DFT results

Within ωB97X-D3(BJ), the abstraction TS for SiH2Cl2(g) + SiCl3(g) → SiH2Cl(g) + SiCl4(g) (reaction path with spin multiplicity 2) is found to have an absolute value of the imaginary frequency of 442 cm⁻¹, a Si···Si separation in the additional bonding interaction between the two reactants of 4.67 Å, an additional inter-reactant Si–Si bond order (Mayer) of 0.14, a sum of Hirshfeld charges on the atoms of the first reactant of -0.01 e and an excess of spin-up over spin-down electrons on the first reactant's atoms of 0.58.

Within ωB97X-D3(BJ), the transition state for HF + cyclo[CH2SiH2CH2SiH2] → CH3SiH2CH2SiH2F in the gas phase (singlet path; second reactant: a molecular model of a carbosilane ring of two Si; surface modeled: a low-k organosilicate) is found to have an absolute value of the imaginary frequency of 961 cm⁻¹, a d(H–Si) of the additional bond between the reactants of 1.84 Å, a Mayer bond order of the additional H–Si bond between the two reactants of 0.15 and a sum of Hirshfeld charges on the atoms of the first reactant of -0.12 e.

Within ωB97X-D3(BJ), the NbI5 + N2H4 → Nb(NH2NH)I4 + HI TS (protolysis, gas phase) (elementary reaction 1 of 2 in the spin-singlet route) is found to have an absolute value of the imaginary frequency of 50 cm⁻¹, a d(I–H) of the additional bond between the reactants of 2.39 Å, a Mayer bond order of the additional I–H bond between the two reactants of 0.22 and a sum of Hirshfeld charges on the atoms of the first reactant of -0.32 e.

the transition state of the gas-phase reaction MoOF4 + SiF(OH)(OSiH3)2 → MoO(OSiF(OSiH3)2)F3 + HF (singlet path; second reactant: a molecular model of a silanol beside a fluoride; surface modeled: silica) was studied in ωB97X-V, where its absolute value of the imaginary frequency equals 694 cm⁻¹ and its sum of Hirshfeld charges on the atoms of the first reactant equals 0.00 e.